First-principles data

Crystal & System & Functional & Remark & out-of-plane polar shift between the cation and anion sublattices at cation layer 1 [Å] & out-of-plane polar shift between the cation and anion sublattices at cation layer 2 [Å] & out-of-plane polar shift between the cation and anion sublattices at cation layer 3 [Å] & out-of-plane polar shift between the cation and anion sublattices at cation layer 4 [Å] & out-of-plane polar shift between the cation and anion sublattices at cation layer 5 [Å] & out-of-plane polar shift between the cation and anion sublattices at cation layer 6 [Å] \\
\hline
short-circuited Al(001)/KNbO3(001)/Al(001) capacitor with a tetragonal P4mm film & 16 cation planes thick, ending in NbO2 below and KO above, fcc Al strained to fit the film, abrupt single-domain model, polarized away from the top interface, planes counted from the interface that the polarization points away from & r2SCAN+rVV10 & not checked against measurements; an electrode reconstructed & 0.32 & 0.09 & 0.09 & 0.12 & 0.07 & 0.12 \\
(111)-oriented polar orthorhombic Hf0.5Zr0.5O2 (space group Pca2_1) between short-circuited (0001)-oriented ruthenium electrodes & 6 cation planes thick, ordered alloy, hcp Ru strained to fit the film, abrupt single-domain model, polarization counted from cubic fluorite, polarized from bottom to top, with one O vacancy in the outermost layer at the top interface, one per 45 Å², neutral cell, planes counted from the interface that the polarization points away from & r2SCAN+rVV10 & not checked against measurements & 0.15 & 0.18 & 0.17 & 0.17 & 0.17 & 0.22 \\